rev-vdW-DF2//r2SCAN+rVV10 run on NbCl5 adsorbate on a bare silicon (100) substrate, p(2×2) buckled-dimer surface, coverage 0.85 × 10¹⁴ cm⁻², molecular state (remark: the same calculation in r2SCAN+rVV10 missed its lab check; the gap nearly closes, so it's sensitive to the cell and method; at best metastable, as a reacted form is lower in r2SCAN+rVV10) finished: E_ads (negative for stable adsorption) = -1.69 eV
rev-vdW-DF2 run on Ni(iPr-dad)2 adsorbed on Al/Ni-terminated NiAl(110), iPr-dad: 1,4-diisopropyl-1,4-diazabutadiene (remark: this method missed its lab check) finished: adsorption energy (negative values indicate binding) = -1.17 eV, ΔEf [Ni(s), CH4(g), NH3(g), H2(g) reference] = 14.58 eV
rev-vdW-DF2 run on CF2 on p(2×1)-O/W(110), 0.5 ML O in threefold hollows, coverage 0.88 × 10¹⁴ cm⁻², molecular state (remark: not checked against measurements; at best metastable, as a reacted form is lower in r2SCAN+rVV10) finished: E_ads (negative for stable adsorption) = -2.26 eV
optB88-vdW//rev-vdW-DF2 run on MoOI adsorbed on Mo(110) precovered with 6.2 O per nm², 1.12 nm² cell (remark: the same calculation in rev-vdW-DF2 missed its lab check on clean surfaces; the layer rearranges into a higher form than its reference, and a lower one may exist) finished: adsorption energy (negative values indicate binding) = -5.35 eV, change in adsorption energy relative to the clean surface (positive = weaker binding) = 1.08 eV
optB88-vdW//rev-vdW-DF2 run on Ir(acac)3 adsorbed on Ir(111) precovered with 1.9 acac per nm², 1.61 nm² cell, acac: acetylacetonate (remark: the same calculation in rev-vdW-DF2 missed its lab check on clean surfaces) finished: adsorption energy (negative values indicate binding) = -1.44 eV
RPBE//rev-vdW-DF2 run on cyclo[C(CH2)CHCHCHCH] adsorbed on Sc/Si-terminated ScSi(010) (axes c < a < b) (remark: the same calculation in rev-vdW-DF2 missed its lab check) finished: adsorption energy (negative values indicate binding) = -2.04 eV, formation energy relative to CH4(g) and H2(g) = 6.40 eV
rev-vdW-DF2 run on Al(CH2CHCH2)(CH3)2 on the mixed aluminum/cobalt-terminated CoAl (110) surface (remark: this method missed its lab check; a bond is so stretched that an adsorbate may be little more than its pieces; some starts fell apart, so it may be short-lived) finished: adsorption energy (negative values indicate binding) = -2.70 eV, formation energy referenced to solid Al and gas-phase CH4 and H2 = 1.90 eV
RPBE//rev-vdW-DF2 run on CO/TiSi2(021) adsorption system (C49 phase, Si outermost layer, axes ordered a < c < b) (remark: the same calculation in rev-vdW-DF2 missed its lab check) finished: adsorption energy (negative values indicate binding) = -0.69 eV, formation energy referenced to gas-phase CH4, H2O and H2 = 2.03 eV
optB88-vdW//rev-vdW-DF2 run on SiH3N(CH3)2 on the Ru/Si-terminated CsCl-type RuSi(110) surface (remark: the same calculation in rev-vdW-DF2 missed its lab check) finished: adsorption energy (negative values indicate binding) = -1.94 eV, formation energy ΔEf with respect to gaseous CH4, NH3, SiH4 and H2 = -0.36 eV
optB88-vdW//rev-vdW-DF2 run on Al(CH3)F2 on the (111) surface of rhodium (remark: the same calculation in rev-vdW-DF2 missed its lab check; some starts fell apart, so it may be short-lived) finished: adsorption energy (negative values indicate binding) = -1.25 eV, ΔEf [Al(s), CH4(g), HF(g), H2(g) reference] = -3.60 eV
RPBE//rev-vdW-DF2 run on Al(Me-amd)(CH3)2 adsorbed on Ru(10-15), Me-amd: N,N'-dimethylacetamidinate (remark: the same calculation in rev-vdW-DF2 missed its lab check; some starts fell apart, so it may be short-lived) finished: adsorption energy (negative values indicate binding) = -0.61 eV, ΔEf [Al(s), CH4(g), NH3(g), H2(g) reference] = 5.03 eV
optB88-vdW//rev-vdW-DF2 run on SiCl3CH3(ads) on NbSi2(10-12) with Si termination (remark: the same calculation in rev-vdW-DF2 missed its lab check) finished: adsorption energy (negative values indicate binding) = -0.54 eV, formation energy ΔEf with respect to gaseous CH4, SiH4, HCl and H2 = -2.99 eV
RPA@PBEsol//r2SCAN+rVV10 run on SiH4 on a GaN(0001) slab with OH on three out of four top Ga atoms and H2O on the others, coverage 0.95 × 10¹⁴ cm⁻², molecular state (remark: not checked against measurements; the slab has an unscreened polarization field; the surface is metastable, as it has a lower form; at best metastable, as a reacted form is lower in r2SCAN+rVV10) finished: E_ads (negative for stable adsorption) = -0.14 eV
rev-vdW-DF2//r2SCAN+rVV10 run on RuO4 adsorbed on Si0.5Ge0.5(100)-(2×1), with one Cl on each dimer atom, coverage 0.82 per nm², intact (remark: not checked against measurements; one random arrangement of the alloy; at best metastable, as a reacted form is lower in r2SCAN+rVV10; a bond of the surface opens) finished: E_ads (negative for stable adsorption) = -1.64 eV
rev-vdW-DF2 run on HfF4 adsorbed on bare θ-TaN(0001), ending in Ta, coverage 1.12 per nm², intact (remark: the same calculation in r2SCAN+rVV10 missed its lab check; the surface is metastable, as it has a lower form; at best metastable, as a reacted form is lower in r2SCAN+rVV10) finished: E_ads (negative for stable adsorption) = -1.76 eV
r2SCAN+rVV10 in VASP run on Zr(NMe2)4 adsorbed on hydroxylated monoclinic HfO2(-111), with 2.3 terminal OH and 2.3 bridging OH per nm², coverage 0.76 × 10¹⁴ cm⁻², molecular state (remark: not checked against measurements; at best metastable, as a reacted form is lower in r2SCAN+rVV10) finished: E_ads (negative for stable adsorption) = -3.25 eV
r2SCAN+rVV10 run on EtOH adsorbed on α-cristobalite SiO2(101) with 2.4 OSiMe3 and 2.4 OH per nm², coverage 0.61 per nm², intact (remark: not checked against measurements; one of several forms of this termination) finished: E_ads (negative for stable adsorption) = -0.81 eV
r2SCAN+rVV10//rev-vdW-DF2 run on RuO2(ads) on RuAl(100) with Al termination (remark: the same calculation in rev-vdW-DF2 missed its lab check) finished: adsorption energy (negative values indicate binding) = -6.80 eV, formation energy referenced to solid Ru and gas-phase H2O and H2 = -0.30 eV
RPBE//rev-vdW-DF2 run on CH3NCH2(ads) on CoSi2(111) with Si termination (remark: the same calculation in rev-vdW-DF2 missed its lab check) finished: adsorption energy (negative values indicate binding) = -0.54 eV, formation energy referenced to gas-phase CH4, NH3 and H2 = 2.78 eV
HSE06-D3//r2SCAN+rVV10 run on Hf(OMe)4 adsorbed on bare α-MoO3(010), coverage 0.77 × 10¹⁴ cm⁻², molecular state (remark: not checked against measurements; counts from the monomer, though the vapour can be largely dimers) finished: E_ads (negative for stable adsorption) = -0.43 eV
r2SCAN+rVV10 run on atomic H adsorbed on AlN(10-10), with one NH2 on each top Al and one H on each top N, coverage 1.08 per nm² (remark: not checked against measurements; a self-trapped state could be lower) finished: E_ads (negative for stable adsorption) = -0.63 eV, adsorption energy using one-half the total energy of free H2 as the zero = 1.71 eV
RPBE-D3//r2SCAN+rVV10 run on RuO4 adsorbed on hydroxylated α-Al2O3(0001), with 15.3 bridging OH per nm², coverage 0.73 per nm², intact (remark: not checked against measurements; the gap nearly closes, so it's sensitive to the cell and method) finished: E_ads (negative for stable adsorption) = -0.64 eV
optB88-vdW//rev-vdW-DF2 run on SiHCl3 on the mixed cobalt/silicon-terminated CoSi (100) surface (remark: the same calculation in rev-vdW-DF2 missed its lab check; a pose with a barely broken bond is lower; some starts fell apart, so it may be short-lived) finished: adsorption energy (negative values indicate binding) = -1.19 eV, formation energy referenced to gas-phase HCl, SiH4 and H2 = -3.69 eV
RPA@PBEsol//r2SCAN+rVV10 run on SiH4 adsorbed at the a-Si3N4 surface with 4.3 nm⁻² F and 4.3 nm⁻² NH, coverage 0.86 × 10¹⁴ cm⁻², molecular state (remark: not checked against measurements; one small patch, and a learned potential made the glass; the surface is metastable, as it has a lower form) finished: E_ads (negative for stable adsorption) = -0.19 eV
RPBE//rev-vdW-DF2 run on AlCl3 adsorbed on Al-terminated θ-CuAl2(001) precovered with 21.9 Cu per nm², 1.46 nm² cell (remark: the same calculation in rev-vdW-DF2 missed its lab check on clean surfaces; the surface itself rearranges; the layer rearranges into a lower form than its reference; an adsorbed state may be short-lived; the layer has a lower arrangement that the search missed; the layer is metastable) finished: adsorption energy (negative values indicate binding) = -1.52 eV, change in adsorption energy relative to the clean surface (positive = weaker binding) = -0.39 eV
optB88-vdW//rev-vdW-DF2 run on CO on the mixed aluminum/rhodium-terminated RhAl (110) surface (remark: the same calculation in rev-vdW-DF2 missed its lab check) finished: adsorption energy (negative values indicate binding) = -1.81 eV, formation energy referenced to gas-phase CH4, H2O and H2 = 0.82 eV
RPBE//rev-vdW-DF2 run on N(CH3)3 on the mixed aluminum/scandium-terminated Al3Sc (111) surface (remark: the same calculation in rev-vdW-DF2 missed its lab check) finished: adsorption energy (negative values indicate binding) = -0.22 eV, formation energy referenced to gas-phase CH4, NH3 and H2 = 2.94 eV
RPBE-D3//r2SCAN+rVV10 run on GaEt3 adsorbed on a free monolayer of MoS2, coverage 0.72 per nm², intact (remark: not checked against measurements) finished: E_ads (negative for stable adsorption) = -0.80 eV
rev-vdW-DF2 run on Sb(SiMe3)3 adsorbed on bare Cu(111), coverage 0.67 × 10¹⁴ cm⁻², molecular state (remark: the same calculation in r2SCAN+rVV10 missed its lab check) finished: E_ads (negative for stable adsorption) = -1.73 eV
HSE06-D3//r2SCAN+rVV10 run on NH2 adsorbed on hydroxylated β-Ga2O3(010), with 5.8 terminal OH and 5.8 bridging OH per nm², coverage 0.73 per nm², intact (remark: not checked against measurements) finished: E_ads (negative for stable adsorption) = -0.78 eV
vdW-DF2 run on EtSH adsorbed on Co(0001), with a full layer of H in fcc hollows, coverage 1.19 × 10¹⁴ cm⁻², molecular state (remark: not checked against measurements) finished: E_ads (negative for stable adsorption) = -0.33 eV
r2SCAN+rVV10//rev-vdW-DF2 run on CO on the Si-precovered (15.7 atoms nm⁻²), Si-terminated tetragonal MoSi2(112) surface, 1.65 nm² surface supercell (remark: the same calculation in rev-vdW-DF2 missed its lab check on clean surfaces; the surface itself rearranges; the layer rearranges into a lower form than its reference; the search may have missed a lower arrangement of the layer; the layer is metastable) finished: adsorption energy (negative values indicate binding) = -1.00 eV